beta-tin(IV) nitride, +1.5% uniaxial strain along [0001] by PBE -> mean transverse strain -0.411 %